DFT results

## orthorhombic Tl2RbCsBrCl5 in Imm2
HSE06 results
remark: doubtful: it includes the strain energy of another functional's geometry
alloy formation enthalpy from the I4mm parent compounds Cs2Tl2BrCl5 and Rb2Tl2BrCl5: -0.066 meV atom⁻¹